Relaxed structures from a DFT study of Fe on Zr's site in free-standing monolayer 1T-ZrSe2

They can include metastable forms and reference structures, such as a clean host or a free molecule. Learned potentials proposed many of the starting structures, and made any amorphous part.

A slab (FeSe72Zr35, charge +2, net moment 2 μB), relaxed in HSE06:
108
Lattice="22.7534 0 0 -11.3767 19.705 0 0 0 19" pbc="T T F"
Se 5.659 1.082 7.925
Se 9.472 1.087 7.932
Se 13.283 1.087 7.934
Se 17.096 1.082 7.931
Se 0 4.38 7.914
Se 3.78 4.362 7.912
Se 7.581 4.375 7.922
Se 11.378 4.376 7.926
Se 15.175 4.374 7.925
Se 18.974 4.361 7.915
Se -1.893 7.659 7.935
Se 1.893 7.659 7.934
Se 5.68 7.661 7.929
Se 9.48 7.665 7.926
Se 13.275 7.665 7.927
Se 17.074 7.66 7.93
Se 0 10.947 7.94
Se -3.791 10.95 7.94
Se 3.791 10.951 7.94
Se 7.585 10.961 7.936
Se 11.377 10.958 7.933
Se 15.169 10.961 7.936
Se -5.695 14.24 7.946
Se -1.898 14.233 7.942
Se 1.899 14.233 7.943
Se 5.695 14.242 7.949
Se 9.49 14.271 7.947
Se 13.262 14.271 7.945
Se -7.6 17.511 7.946
Se -3.803 17.514 7.942
Se 0.001 17.512 7.941
Se 3.805 17.514 7.946
Se 1.767 1.017 7.987
Se 20.979 1.021 7.984
Se 7.601 17.512 7.952
Se 11.374 17.677 8.034
Fe -0.003 0.002 9.503
Zr 3.754 0 9.498
Zr 7.572 0.001 9.497
Zr 11.378 0 9.498
Zr 15.186 0.001 9.501
Zr 19.005 0 9.505
Zr 1.884 3.256 9.465
Zr 5.676 3.275 9.481
Zr 9.476 3.283 9.487
Zr 13.276 3.283 9.489
Zr 17.076 3.277 9.485
Zr 20.869 3.254 9.468
Zr -3.785 6.558 9.492
Zr 0.001 6.552 9.497
Zr 3.786 6.559 9.491
Zr 7.582 6.565 9.485
Zr 11.377 6.568 9.488
Zr 15.172 6.566 9.488
Zr -1.895 9.848 9.503
Zr 1.895 9.848 9.503
Zr -5.688 9.851 9.497
Zr 5.689 9.852 9.497
Zr 9.482 9.856 9.491
Zr 13.271 9.858 9.492
Zr -7.59 13.144 9.504
Zr -3.795 13.139 9.507
Zr 0.001 13.136 9.506
Zr 3.796 13.139 9.508
Zr 7.591 13.145 9.504
Zr 11.375 13.153 9.502
Zr -9.49 16.445 9.537
Zr -5.699 16.43 9.512
Zr -1.9 16.422 9.506
Zr 1.9 16.422 9.508
Zr 5.699 16.429 9.517
Zr 9.488 16.449 9.543
Se 0.002 2.034 10.974
Se 5.683 5.464 11.047
Se -9.607 18.687 11.014
Se 9.607 18.684 11.02
Se 3.779 2.193 11.05
Se 7.573 2.191 11.051
Se 11.376 2.193 11.054
Se 15.18 2.192 11.055
Se 18.976 2.193 11.056
Se -1.887 5.438 11.053
Se 1.888 5.437 11.052
Se 9.478 5.472 11.051
Se 13.275 5.473 11.053
Se 17.071 5.465 11.05
Se -3.793 8.746 11.059
Se 0 8.749 11.063
Se 3.793 8.744 11.058
Se 7.586 8.754 11.054
Se 11.377 8.758 11.055
Se 15.168 8.755 11.055
Se -5.696 12.045 11.065
Se -1.898 12.04 11.067
Se 1.897 12.04 11.068
Se 5.696 12.043 11.065
Se 9.483 12.044 11.062
Se 13.271 12.045 11.061
Se -7.594 15.342 11.085
Se -3.796 15.33 11.071
Se -0.001 15.328 11.069
Se 3.795 15.328 11.074
Se 7.594 15.339 11.088
Se 11.379 15.322 11.088
Se -5.716 18.622 11.069
Se -1.905 18.617 11.061
Se 1.904 18.617 11.063
Se 5.715 18.622 11.073

A slab (FeSe72Zr35, charge -1, net moment 5 μB), relaxed in r2SCAN+rVV10:
108
Lattice="22.7573 0 0 -11.3786 19.7084 0 0 0 19" pbc="T T F"
Se 5.677 1.081 7.926
Se 9.479 1.081 7.93
Se 13.279 1.082 7.931
Se 17.08 1.082 7.928
Se 0 4.384 7.939
Se 3.776 4.375 7.925
Se 7.584 4.377 7.911
Se 11.38 4.374 7.912
Se 15.176 4.377 7.914
Se 18.982 4.376 7.928
Se 5.677 7.668 7.928
Se 9.479 7.667 7.911
Se 13.28 7.666 7.913
Se 17.081 7.668 7.932
Se 7.577 10.958 7.929
Se 11.38 10.953 7.913
Se 15.181 10.959 7.932
Se 9.478 14.251 7.927
Se 13.281 14.251 7.928
Se -7.581 17.515 7.939
Se 7.583 17.515 7.939
Se 1.84 1.062 7.961
Se 20.917 1.062 7.962
Se -1.886 7.666 7.954
Se 1.885 7.666 7.952
Se -3.783 10.954 7.954
Se 0 10.951 7.964
Se 3.783 10.954 7.952
Se -5.683 14.241 7.954
Se -1.895 14.232 7.964
Se 1.895 14.233 7.963
Se 5.682 14.243 7.952
Se -3.797 17.508 7.953
Se 0.001 17.507 7.952
Se 3.797 17.509 7.953
Se 11.379 17.583 7.962
Zr 3.724 -0.001 9.5
Zr 7.559 0 9.5
Zr 11.379 0 9.5
Zr 15.199 0 9.502
Zr 19.033 0.003 9.499
Zr -1.861 3.224 9.503
Zr 1.859 3.225 9.501
Zr 5.665 3.271 9.464
Zr 9.474 3.28 9.474
Zr 13.281 3.279 9.477
Zr 17.088 3.274 9.467
Zr -3.779 6.545 9.501
Zr 0 6.544 9.533
Zr 3.78 6.545 9.497
Zr 7.577 6.565 9.473
Zr 11.379 6.569 9.468
Zr 15.179 6.567 9.477
Zr -1.898 9.845 9.527
Zr 1.898 9.845 9.524
Zr -5.689 9.854 9.501
Zr 5.69 9.854 9.499
Zr 9.481 9.862 9.475
Zr 13.276 9.864 9.476
Zr -3.8 13.143 9.526
Zr 0.001 13.138 9.532
Zr 3.802 13.143 9.524
Zr -7.598 13.162 9.503
Zr 7.601 13.162 9.496
Zr 11.378 13.164 9.467
Zr -5.711 16.437 9.532
Zr -1.904 16.428 9.525
Zr 1.903 16.428 9.525
Zr 5.71 16.438 9.531
Zr -9.517 16.48 9.501
Zr 9.512 16.485 9.505
Fe -11.374 19.702 9.492
Se 0.001 2.124 11.036
Se 7.581 2.2 11.046
Se 11.379 2.2 11.048
Se 15.176 2.2 11.048
Se 5.696 5.466 11.044
Se 9.483 5.475 11.035
Se 13.273 5.475 11.037
Se 17.061 5.465 11.048
Se 7.595 8.754 11.046
Se 11.378 8.757 11.036
Se 15.163 8.754 11.049
Se 9.492 12.043 11.046
Se 13.264 12.042 11.048
Se -9.541 18.648 11.036
Se 9.54 18.647 11.036
Se 3.799 2.192 11.06
Se 18.96 2.191 11.061
Se -1.901 5.458 11.074
Se 1.903 5.458 11.072
Se -3.802 8.75 11.071
Se 3.803 8.749 11.068
Se 0.001 8.754 11.088
Se -5.702 12.041 11.071
Se -1.9 12.042 11.089
Se 1.901 12.041 11.088
Se 5.703 12.04 11.068
Se -7.603 15.333 11.074
Se -3.796 15.331 11.088
Se 0 15.333 11.088
Se 3.797 15.33 11.087
Se 7.603 15.332 11.072
Se 11.379 15.323 11.061
Se -5.701 18.626 11.072
Se -1.9 18.626 11.069
Se 1.9 18.626 11.07
Se 5.702 18.626 11.073

A slab (FeSe72Zr35, charge -1, net moment 3 μB), relaxed in r2SCAN+rVV10:
108
Lattice="22.7573 0 0 -11.3786 19.7084 0 0 0 19" pbc="T T F"
Se 17.025 1.092 7.828
Se 20.868 1.092 7.767
Se 18.941 4.419 7.823
Se 13.257 1.081 7.909
Se 3.782 4.345 7.938
Se 0.049 4.384 7.865
Se 7.565 4.366 7.937
Se 11.355 4.381 7.908
Se 15.144 4.395 7.862
Se -1.887 7.675 7.916
Se 1.9 7.662 7.933
Se 5.674 7.661 7.935
Se 9.468 7.673 7.924
Se 13.262 7.684 7.91
Se 17.069 7.687 7.907
Se 3.791 10.952 7.945
Se 7.582 10.965 7.938
Se 11.38 10.975 7.942
Se 5.694 14.234 7.938
Se 9.508 14.262 7.948
Se 3.792 17.503 7.921
Se 7.61 17.473 7.875
Se 5.622 1.043 8.013
Se 9.458 1.078 7.95
Se -3.789 10.968 7.956
Se 0.004 10.954 7.952
Se 15.171 10.978 7.951
Se -1.9 14.237 7.984
Se 1.895 14.23 7.955
Se -5.687 14.262 8.007
Se 13.285 14.319 8.019
Se -3.816 17.499 8.006
Se -0.013 17.504 7.958
Se 1.802 0.975 8.055
Se -7.6 17.522 8.081
Se 11.436 17.66 8.068
Zr 19.038 0.042 9.295
Zr 20.855 3.209 9.287
Zr 13.271 3.278 9.445
Zr 17.069 3.282 9.382
Zr 15.174 6.573 9.447
Zr 7.554 0.005 9.535
Zr 11.378 0 9.501
Zr 1.842 3.193 9.491
Zr 5.651 3.256 9.504
Zr 9.465 3.281 9.491
Zr -3.776 6.549 9.461
Zr -0.004 6.526 9.485
Zr 3.773 6.533 9.497
Zr 7.57 6.562 9.486
Zr 11.373 6.571 9.472
Zr -1.891 9.841 9.505
Zr 1.899 9.838 9.512
Zr -5.689 9.853 9.499
Zr 5.689 9.855 9.5
Zr 9.479 9.869 9.488
Zr 13.269 9.869 9.496
Zr 0.005 13.137 9.531
Zr 3.808 13.144 9.514
Zr 7.607 13.176 9.502
Zr 11.381 13.182 9.515
Zr 15.156 13.158 9.539
Zr 1.91 16.428 9.51
Zr 5.722 16.45 9.494
Zr 9.533 16.518 9.507
Fe -11.374 19.706 9.502
Zr 3.823 19.704 9.464
Zr -3.796 13.136 9.553
Zr -5.693 16.429 9.617
Zr -1.895 16.43 9.556
Zr -9.479 16.494 9.711
Zr -7.666 19.665 9.702
Se -0.057 2.047 10.932
Se 18.979 2.185 10.918
Se 9.577 18.733 10.943
Se 11.391 2.204 11.043
Se 15.195 2.208 10.994
Se -1.907 5.392 10.98
Se 17.065 5.445 10.992
Se 9.482 5.478 11.046
Se 13.279 5.471 11.018
Se -3.794 8.73 11.048
Se 15.168 8.74 11.044
Se 11.374 8.755 11.049
Se 5.756 18.666 10.985
Se 3.769 2.234 11.123
Se 7.585 2.205 11.079
Se 1.87 5.445 11.051
Se 5.683 5.473 11.061
Se -0.002 8.733 11.058
Se 3.796 8.742 11.062
Se 7.588 8.756 11.055
Se -5.692 12.021 11.092
Se -1.885 12.023 11.091
Se 1.911 12.035 11.077
Se 5.704 12.047 11.065
Se 9.478 12.047 11.067
Se 13.264 12.033 11.084
Se -3.766 15.312 11.138
Se 0.023 15.328 11.094
Se 3.815 15.343 11.063
Se 11.331 15.323 11.134
Se 7.597 15.364 11.06
Se -1.88 18.628 11.091
Se 1.92 18.63 11.05
Se -7.564 15.29 11.177
Se -9.491 18.616 11.233
Se -5.649 18.616 11.171

A slab (FeSe72Zr35, charge -1, net moment 5 μB), relaxed in HSE06:
108
Lattice="22.7534 0 0 -11.3767 19.705 0 0 0 19" pbc="T T F"
Se 5.678 1.08 7.934
Se 9.476 1.082 7.937
Se 13.274 1.085 7.935
Se 17.075 1.084 7.93
Se 0 4.382 7.937
Se 3.777 4.372 7.923
Se 7.583 4.374 7.914
Se 11.377 4.374 7.919
Se 15.171 4.378 7.922
Se 18.975 4.378 7.931
Se 1.883 7.662 7.94
Se 5.679 7.664 7.918
Se 9.481 7.664 7.911
Se 13.278 7.666 7.922
Se 17.074 7.669 7.94
Se 3.783 10.952 7.933
Se 7.58 10.955 7.919
Se 11.382 10.951 7.916
Se 15.178 10.958 7.942
Se 5.683 14.243 7.939
Se 9.48 14.248 7.925
Se 13.281 14.248 7.938
Se 3.796 17.509 7.947
Se 7.584 17.514 7.936
Se 1.85 1.065 7.96
Se 20.906 1.068 7.957
Se -1.889 7.664 7.951
Se -0.005 10.949 7.953
Se -3.788 10.954 7.957
Se -5.684 14.241 7.964
Se -1.9 14.233 7.963
Se 1.891 14.233 7.95
Se -7.579 17.512 7.95
Se -3.8 17.506 7.961
Se -0.004 17.508 7.952
Se 11.38 17.57 7.961
Zr 3.724 -0.001 9.506
Zr 7.558 0.001 9.505
Zr 11.377 0 9.502
Zr 15.196 0.001 9.498
Zr 19.029 0.002 9.496
Zr -1.861 3.224 9.498
Zr 1.86 3.225 9.497
Zr 5.665 3.271 9.466
Zr 9.472 3.28 9.478
Zr 13.279 3.279 9.481
Zr 17.085 3.274 9.47
Zr -3.778 6.544 9.501
Zr 0 6.545 9.523
Zr 3.779 6.544 9.483
Zr 7.576 6.565 9.467
Zr 11.377 6.569 9.473
Zr 15.177 6.566 9.483
Zr -1.898 9.844 9.519
Zr 1.897 9.844 9.505
Zr -5.688 9.852 9.507
Zr 5.688 9.852 9.48
Zr 9.479 9.861 9.468
Zr 13.274 9.863 9.482
Zr -3.8 13.14 9.528
Zr 0 13.136 9.517
Zr 3.801 13.14 9.503
Zr -7.597 13.16 9.511
Zr 7.599 13.16 9.484
Zr 11.376 13.162 9.47
Zr -5.71 16.433 9.541
Zr -1.904 16.426 9.525
Zr 1.902 16.426 9.514
Zr 5.708 16.434 9.52
Zr -9.515 16.479 9.508
Zr 9.512 16.482 9.5
Fe -11.375 19.702 9.496
Se 0.001 2.136 11.039
Se 7.579 2.201 11.047
Se 11.376 2.199 11.049
Se 15.174 2.197 11.046
Se 5.692 5.47 11.035
Se 9.478 5.477 11.033
Se 13.269 5.475 11.04
Se 17.06 5.464 11.049
Se 3.801 8.751 11.047
Se 7.589 8.755 11.033
Se 11.372 8.757 11.035
Se 5.698 12.038 11.046
Se 9.485 12.041 11.037
Se -9.532 18.64 11.045
Se 9.528 18.638 11.039
Se 3.797 2.195 11.057
Se 18.959 2.19 11.056
Se -1.899 5.461 11.066
Se 1.904 5.463 11.059
Se -3.797 8.75 11.068
Se 0.005 8.756 11.072
Se 15.16 8.753 11.053
Se -5.698 12.039 11.074
Se -1.895 12.039 11.08
Se 1.903 12.039 11.066
Se 13.259 12.04 11.051
Se -7.601 15.33 11.079
Se -3.792 15.327 11.089
Se 0.004 15.328 11.077
Se 3.796 15.324 11.068
Se 7.597 15.326 11.059
Se 11.374 15.32 11.06
Se -5.699 18.624 11.076
Se -1.898 18.622 11.069
Se 1.9 18.618 11.062
Se 5.698 18.619 11.063

A slab (FeSe72Zr35, charge -2, net moment 4 μB), relaxed in r2SCAN+rVV10:
108
Lattice="22.7573 0 0 -11.3786 19.7084 0 0 0 19" pbc="T T F"
Se 1.871 1.086 7.917
Se 5.684 1.072 7.922
Se 9.48 1.073 7.927
Se 13.275 1.074 7.923
Se 17.075 1.074 7.918
Se 20.885 1.085 7.909
Se 0.002 4.402 7.904
Se 3.787 4.391 7.9
Se 7.587 4.378 7.889
Se 11.379 4.372 7.888
Se 15.174 4.379 7.887
Se 18.973 4.393 7.9
Se -1.886 7.68 7.947
Se 1.885 7.68 7.944
Se 5.679 7.678 7.917
Se 9.478 7.672 7.893
Se 13.281 7.67 7.892
Se 17.081 7.678 7.919
Se 7.574 10.961 7.933
Se 11.38 10.956 7.909
Se 15.185 10.962 7.932
Se 9.473 14.244 7.944
Se 13.284 14.25 7.946
Se 7.585 17.503 7.95
Se -3.78 10.962 7.963
Se -0.001 10.961 7.978
Se 3.782 10.963 7.961
Se -5.678 14.245 7.974
Se -1.893 14.234 7.988
Se 1.893 14.234 7.987
Se 5.679 14.244 7.973
Se -7.585 17.506 7.955
Se -3.798 17.499 7.971
Se -0.001 17.499 7.967
Se 3.798 17.498 7.966
Se 11.377 17.559 7.976
Zr 5.655 3.258 9.435
Zr 17.1 3.265 9.432
Zr 11.38 6.566 9.441
Fe 0.002 -0.001 9.497
Zr 3.659 -0.002 9.502
Zr 7.538 0 9.505
Zr 11.379 0 9.502
Zr 15.22 0 9.499
Zr 19.094 0.004 9.492
Zr 1.85 3.203 9.459
Zr 20.907 3.197 9.457
Zr 9.471 3.273 9.454
Zr 13.286 3.272 9.452
Zr -3.772 6.537 9.487
Zr 0.001 6.535 9.522
Zr 3.778 6.537 9.482
Zr 7.574 6.561 9.453
Zr 15.184 6.564 9.453
Zr -1.898 9.844 9.536
Zr 1.898 9.843 9.531
Zr -5.688 9.854 9.5
Zr 5.69 9.855 9.5
Zr 9.481 9.863 9.466
Zr 13.278 9.866 9.465
Zr -3.805 13.147 9.547
Zr 3.806 13.147 9.546
Zr -7.604 13.172 9.513
Zr 7.605 13.171 9.514
Zr 11.376 13.173 9.472
Zr 1.907 16.435 9.548
Zr -9.53 16.508 9.535
Zr 9.527 16.509 9.531
Zr 0.001 13.142 9.558
Zr -5.722 16.447 9.565
Zr -1.907 16.435 9.551
Zr 5.721 16.449 9.561
Se 0.003 2.148 11.014
Se 3.794 2.205 11.045
Se 7.58 2.212 11.035
Se 11.38 2.21 11.036
Se 15.179 2.211 11.03
Se 18.967 2.202 11.041
Se 1.906 5.461 11.049
Se 5.7 5.465 11.025
Se 9.486 5.475 11.013
Se 13.273 5.475 11.012
Se 17.058 5.462 11.026
Se 7.599 8.746 11.038
Se 11.379 8.748 11.021
Se 15.16 8.745 11.038
Se -1.903 5.458 11.05
Se -3.805 8.746 11.069
Se 3.805 8.746 11.065
Se 0.002 8.751 11.089
Se -5.702 12.032 11.081
Se -1.901 12.038 11.108
Se 1.902 12.037 11.106
Se 5.701 12.03 11.082
Se 9.495 12.03 11.053
Se 13.264 12.029 11.051
Se -7.596 15.318 11.097
Se -3.794 15.33 11.113
Se 0.001 15.336 11.113
Se 3.795 15.331 11.111
Se 7.596 15.32 11.094
Se 11.379 15.307 11.088
Se -9.506 18.625 11.085
Se -5.699 18.635 11.081
Se -1.896 18.634 11.08
Se 1.899 18.634 11.076
Se 5.698 18.637 11.076
Se 9.509 18.625 11.072

A slab (FeSe72Zr35, charge -2, net moment 4 μB), relaxed in HSE06:
108
Lattice="22.7534 0 0 -11.3767 19.705 0 0 0 19" pbc="T T F"
Se 1.915 1.103 7.903
Se 5.685 1.073 7.922
Se 9.477 1.076 7.921
Se 13.274 1.08 7.921
Se 17.07 1.083 7.924
Se 20.84 1.108 7.911
Se -0.003 4.399 7.92
Se 3.787 4.392 7.904
Se 7.584 4.379 7.892
Se 11.38 4.379 7.901
Se 15.174 4.385 7.911
Se 18.964 4.399 7.925
Se 1.879 7.671 7.947
Se 5.678 7.672 7.918
Se 9.482 7.67 7.909
Se 13.281 7.671 7.925
Se 3.78 10.954 7.947
Se 7.58 10.955 7.931
Se 11.383 10.953 7.932
Se 3.8 17.498 7.949
Se -1.89 7.674 7.965
Se 17.076 7.676 7.95
Se -3.786 10.957 7.978
Se -0.007 10.951 7.974
Se 15.181 10.957 7.961
Se -5.683 14.24 7.986
Se -1.901 14.229 7.983
Se 1.89 14.229 7.966
Se 5.683 14.242 7.954
Se 9.481 14.24 7.951
Se 13.284 14.24 7.966
Se -7.589 17.498 7.965
Se -3.804 17.492 7.967
Se -0.005 17.496 7.952
Se 7.595 17.504 7.951
Se 11.38 17.519 7.976
Zr 5.654 3.258 9.436
Zr 9.468 3.272 9.449
Fe 0.003 -0.001 9.505
Zr 7.534 0 9.494
Zr 11.377 0 9.487
Zr 15.221 0.001 9.487
Zr 19.095 0.001 9.5
Zr 1.848 3.196 9.462
Zr 20.905 3.197 9.475
Zr 13.283 3.271 9.458
Zr 17.097 3.263 9.454
Zr -3.771 6.534 9.513
Zr 0.001 6.533 9.534
Zr 3.772 6.532 9.483
Zr 7.57 6.559 9.455
Zr 11.377 6.565 9.465
Zr 15.182 6.562 9.483
Zr -1.898 9.841 9.543
Zr 1.898 9.84 9.522
Zr -5.688 9.852 9.525
Zr 5.688 9.851 9.488
Zr 9.478 9.861 9.476
Zr 13.275 9.865 9.494
Zr 0 13.139 9.539
Zr 3.805 13.143 9.519
Zr -7.604 13.171 9.532
Zr 7.605 13.169 9.5
Zr 11.374 13.171 9.489
Zr -1.908 16.432 9.54
Zr 1.906 16.433 9.523
Zr 5.719 16.443 9.54
Zr 9.524 16.508 9.544
Zr -7.72 19.702 9.505
Zr -3.806 13.143 9.553
Zr -5.721 16.444 9.567
Zr -9.529 16.505 9.551
Se 0.004 2.184 11.04
Se 3.792 2.205 11.042
Se 7.578 2.209 11.027
Se 11.374 2.203 11.028
Se 15.172 2.201 11.033
Se 5.697 5.461 11.023
Se 9.477 5.468 11.017
Se 13.267 5.466 11.029
Se 17.056 5.457 11.049
Se 7.589 8.745 11.035
Se 11.37 8.747 11.04
Se 18.964 2.198 11.052
Se -1.899 5.461 11.066
Se 1.91 5.462 11.053
Se -3.799 8.748 11.085
Se 3.805 8.748 11.054
Se 15.158 8.744 11.064
Se 0.007 8.754 11.088
Se -5.696 12.033 11.095
Se -1.893 12.041 11.102
Se 1.905 12.039 11.083
Se 5.695 12.031 11.059
Se 9.483 12.031 11.055
Se 13.259 12.031 11.071
Se -7.586 15.315 11.106
Se -3.788 15.331 11.108
Se 0.006 15.333 11.09
Se 3.793 15.325 11.081
Se 7.581 15.311 11.082
Se 11.373 15.309 11.098
Se -9.46 18.602 11.106
Se -5.688 18.634 11.076
Se -1.894 18.632 11.062
Se 1.896 18.626 11.054
Se 5.686 18.625 11.063
Se 9.457 18.599 11.103

A slab (FeSe72Zr35, net moment 6 μB), relaxed in rev-vdW-DF2:
108
Lattice="22.6628 0 0 -11.3314 19.6266 0 0 0 19" pbc="T T F"
Se 1.828 1.055 7.95
Se 5.652 1.078 7.907
Se 9.438 1.077 7.912
Se 13.224 1.078 7.912
Se 17.01 1.078 7.906
Se 20.836 1.055 7.949
Se 0 4.366 7.918
Se 3.76 4.356 7.906
Se 7.55 4.359 7.894
Se 11.331 4.357 7.894
Se 15.113 4.359 7.894
Se 18.903 4.357 7.905
Se -1.877 7.633 7.934
Se 1.877 7.633 7.934
Se 5.652 7.636 7.912
Se 9.439 7.635 7.894
Se 13.224 7.635 7.894
Se 17.01 7.636 7.912
Se -3.768 10.909 7.933
Se 0 10.904 7.944
Se 3.768 10.909 7.933
Se 7.545 10.914 7.912
Se 11.332 10.909 7.895
Se 15.118 10.914 7.913
Se -5.66 14.185 7.934
Se -1.888 14.174 7.944
Se 1.888 14.174 7.944
Se 5.66 14.184 7.934
Se 9.439 14.192 7.907
Se 13.224 14.193 7.908
Se -7.551 17.444 7.92
Se -3.783 17.436 7.934
Se 0 17.435 7.933
Se 3.783 17.436 7.933
Se 7.551 17.443 7.919
Se 11.332 17.516 7.95
Fe 0.001 -0.001 9.501
Zr 3.712 -0.001 9.502
Zr 7.526 0.001 9.501
Zr 11.331 0 9.5
Zr 15.137 0 9.5
Zr 18.949 0.001 9.499
Zr -1.857 3.214 9.498
Zr 1.855 3.214 9.499
Zr 5.643 3.258 9.469
Zr 9.435 3.266 9.475
Zr 13.226 3.265 9.475
Zr 17.017 3.261 9.467
Zr -3.762 6.517 9.5
Zr 0 6.518 9.532
Zr 3.763 6.517 9.5
Zr 7.545 6.539 9.474
Zr 11.332 6.542 9.471
Zr 15.117 6.541 9.475
Zr -5.666 9.813 9.5
Zr -1.89 9.804 9.525
Zr 1.89 9.804 9.526
Zr 5.666 9.813 9.5
Zr 9.441 9.822 9.475
Zr 13.221 9.824 9.475
Zr -7.568 13.109 9.501
Zr -3.786 13.087 9.525
Zr 0 13.085 9.529
Zr 3.786 13.087 9.526
Zr 7.569 13.109 9.5
Zr 11.33 13.11 9.469
Zr -9.476 16.41 9.501
Zr -5.687 16.368 9.533
Zr -1.896 16.362 9.525
Zr 1.895 16.362 9.525
Zr 5.686 16.367 9.532
Zr 9.474 16.413 9.501
Se -0.001 2.112 11.05
Se 3.781 2.184 11.082
Se 7.549 2.191 11.067
Se 11.332 2.191 11.067
Se 15.114 2.191 11.066
Se 18.882 2.183 11.08
Se -1.893 5.434 11.093
Se 1.892 5.434 11.093
Se 5.672 5.443 11.067
Se 16.991 5.442 11.066
Se 9.443 5.452 11.055
Se 13.219 5.453 11.056
Se -3.786 8.713 11.088
Se 0 8.717 11.106
Se 3.786 8.713 11.088
Se 7.564 8.718 11.067
Se 11.331 8.722 11.056
Se 15.1 8.717 11.067
Se -5.678 11.991 11.088
Se -1.893 11.992 11.106
Se 1.892 11.992 11.106
Se 5.679 11.991 11.088
Se 9.454 11.994 11.067
Se 13.209 11.993 11.067
Se -7.572 15.271 11.095
Se -3.781 15.268 11.106
Se 0 15.27 11.106
Se 3.782 15.268 11.106
Se 7.572 15.271 11.094
Se 11.331 15.261 11.082
Se -5.679 18.549 11.095
Se -1.892 18.549 11.088
Se 1.893 18.549 11.088
Se 5.679 18.549 11.093
Se -9.505 18.572 11.052
Se 9.503 18.572 11.05

A slab (FeSe72Zr35, charge -1, net moment 5 μB), relaxed in rev-vdW-DF2:
108
Lattice="22.6628 0 0 -11.3314 19.6266 0 0 0 19" pbc="T T F"
Se 5.644 1.081 7.909
Se 9.43 1.076 7.917
Se 13.212 1.08 7.912
Se 16.996 1.076 7.898
Se 20.811 1.071 7.93
Se 0.014 4.365 7.922
Se 3.757 4.356 7.911
Se 7.551 4.355 7.896
Se 11.329 4.362 7.894
Se 15.112 4.359 7.889
Se 18.899 4.371 7.899
Se -1.879 7.632 7.939
Se 1.866 7.639 7.937
Se 5.65 7.637 7.911
Se 9.431 7.639 7.893
Se 13.22 7.635 7.894
Se 17.002 7.645 7.912
Se -3.764 10.906 7.939
Se 3.767 10.908 7.936
Se 7.545 10.918 7.91
Se 11.334 10.908 7.896
Se 15.115 10.924 7.917
Se -5.662 14.18 7.94
Se 1.884 14.175 7.95
Se 5.649 14.19 7.935
Se 9.44 14.196 7.911
Se 13.216 14.198 7.91
Se -7.545 17.438 7.92
Se -3.78 17.443 7.94
Se 0.004 17.433 7.939
Se 3.783 17.441 7.937
Se 7.559 17.429 7.918
Se 1.819 1.047 7.959
Se -0.002 10.91 7.95
Se -1.896 14.179 7.95
Se 11.336 17.525 7.953
Zr 3.728 0.016 9.489
Zr 11.345 0.01 9.503
Zr 18.971 0.019 9.474
Zr 1.829 3.22 9.525
Zr 20.808 3.192 9.483
Zr 5.637 3.258 9.473
Zr 9.421 3.27 9.477
Zr 13.225 3.258 9.471
Zr 17.007 3.265 9.456
Zr -3.745 6.497 9.504
Zr -0.001 6.525 9.538
Zr 3.771 6.505 9.49
Zr 7.551 6.549 9.472
Zr 11.345 6.531 9.47
Zr 15.123 6.548 9.471
Zr -1.904 9.81 9.532
Zr 1.889 9.796 9.53
Zr 5.65 9.818 9.5
Zr 9.439 9.816 9.473
Zr 13.208 9.829 9.477
Zr 16.999 9.798 9.503
Zr -7.552 13.091 9.508
Zr -3.78 13.097 9.531
Zr 0.014 13.073 9.534
Zr 3.793 13.097 9.529
Zr 7.579 13.099 9.489
Zr 11.331 13.119 9.473
Zr -5.7 16.375 9.534
Zr -1.898 16.354 9.53
Zr 1.882 16.368 9.531
Zr 5.682 16.369 9.534
Zr 9.452 16.423 9.523
Zr 13.188 16.393 9.496
Fe -11.221 19.536 9.515
Zr -3.785 19.617 9.511
Zr 3.829 19.619 9.506
Se 9.501 18.575 11.044
Se -0.006 2.121 11.051
Se 3.789 2.172 11.085
Se 7.55 2.199 11.069
Se 11.336 2.192 11.067
Se 15.116 2.2 11.061
Se 18.884 2.178 11.068
Se -1.902 5.437 11.093
Se 1.895 5.437 11.098
Se 5.662 5.448 11.065
Se 16.986 5.437 11.061
Se 9.439 5.453 11.054
Se 13.212 5.456 11.053
Se -3.79 8.72 11.092
Se 0.004 8.714 11.111
Se 3.788 8.716 11.087
Se 7.565 8.715 11.064
Se 11.329 8.727 11.055
Se 15.101 8.712 11.067
Se -5.687 11.997 11.093
Se -1.894 11.99 11.111
Se 1.887 11.995 11.11
Se 5.679 11.991 11.086
Se 9.443 11.998 11.065
Se 13.205 11.99 11.069
Se -7.572 15.28 11.097
Se -3.777 15.265 11.111
Se 0.002 15.275 11.11
Se 3.787 15.266 11.108
Se 7.571 15.272 11.095
Se 11.342 15.258 11.085
Se -5.686 18.546 11.095
Se 1.887 18.55 11.091
Se -9.501 18.569 11.067
Se -1.901 18.553 11.093
Se 5.675 18.555 11.09
